Computed values

We ran DFT (r2SCAN) on a Ti2Os4SnSi(112) slab in P4/mmm and found that its WF is 4.55 eV.

We ran DFT (r2SCAN) on Rb2LaPd5As2 in I4/mmm and found that its total magnetic moment per atom is 0.00 μB per atom.

We ran DFT (r2SCAN) on Bi2In3O5F5 in P-1 and found that its atomic volume is 13.8 Å3/atom.

We ran r2SCAN+rVV10 on Cu2TeS3 in Cc and found that its modulus of elasticity in shear is 23 GPa and its modulus of elasticity in tension is 60 GPa.

We ran hybrid DFT (HSE06) on ZrSn3O8 in Pmmm and found that its calculated Eg (direct) is 3.14 eV and its calculated band gap with SOC is 3.14 eV.

We ran DFT (r2SCAN) on NaAlSi in P4/nmm and found that its total magnetic moment per atom is 0.00 μB per atom.

When the (101) surface of Ag8CuMg15Ga7TiS32 in P1 is calculated with DFT (r2SCAN), the surface energy γ is 0.58 J/m².

When Ba2La8Al2O2N3 in P4/mmm is calculated with DFT (r2SCAN), the modulus of elasticity in shear is 40 GPa and the modulus of elasticity in tension is 102 GPa.